{"formula": "Au₄CoCuSn₈", "sg": "P1̄, No. 2", "xc": "optB88-vdW", "remark": "doubtful: it includes the strain energy of another functional's geometry", "energy of mixing from CoAu2Sn4 and CuAu2Sn4 in the C2/m structure [meV/atom]": -2.314}